Computed values

ZnTiF6 (#225), +3% (001) biaxial strain
functional: DFT-LDA
calculated band gap: 4.3 eV

W2GeC (#194)
functional: r2SCAN meta-GGA
calculated band gap: 0.0 eV

ordered Hf0.5Zr0.5O2 (#65), +0.5% (100) biaxial strain
functional: HSE06 hybrid DFT
calculated band gap: 5.2 eV

Ba2PbS3 (P-3m1)
functional: HSE06 hybrid DFT
calculated band gap: 2.8 eV

ScZrRh2 (#123)
functional: DFT-LDA
calculated band gap: 0.0 eV

YIn2GaN4 (#156)
functional: DFT (PBEsol)
calculated band gap: 0.7 eV

Sn2Bi2Te2S3 (#8)
functional: HSE06 hybrid DFT
calculated band gap: 0.7 eV

ordered Ge0.3Si0.7 (#44), +1% axial strain along [010] at fixed cross-section
functional: TASK
calculated band gap: 0.8 eV
expt.: Ge0.3Si0.7 (alloy, amorphous): optical gap 1.5 eV (film, hydrogenated (a-SiGe:H), Tauc plot)

ordered Sc0.6Ga0.2Al0.2N (#160), ε_[0001] = +1.5%, uniaxial
functional: HSE06 hybrid DFT
calculated band gap: 3.4 eV

ordered Sn0.125Si0.375Ge0.5 (#156), under an applied pressure of 1.5 GPa
functional: DFT-LDA
calculated band gap: 0.0 eV

Ga4PN3 (#221)
functional: r2SCAN meta-GGA
calculated band gap: 0.0 eV

Ru2Si (#225)
functional: LAK
calculated band gap: 0.0 eV

K2YO6Br (#225), cell parameters taken from K2YO6I
functional: HSE06 hybrid DFT
calculated band gap: 2.0 eV

Ba (#63)
functional: HSE06 hybrid DFT
calculated band gap: 0.0 eV
expt.: Ba (bcc, Im-3m): band gap 0 eV (a metal, no gap)

CaZrIr2 (#123)
functional: HSE06 hybrid DFT
calculated band gap: 0.0 eV

InBAl3N5 (#160)
functional: r2SCAN meta-GGA
calculated band gap: 1.5 eV